When the recoil ejection of Ti from the surface of initially clean TiN(100) with 11.2/nm² of its N exchanged for O (kick along the outward normal to the Ti atom, which has 5 Ti-O bonds to the surface and lies 0.88 Å below the highest atom, 0.71 nm² cell at 0 K) is calculated with r²SCAN molecular dynamics (remark: not checked against measurements; the free atom's calculated spin isn't the real one's), the outward E_kin of Ti after escape (estimate for 5.955 eV recoil) is 0.06 eV and the outward E_kin of Ti after escape (estimate for 8.722 eV recoil) is 2.91 eV.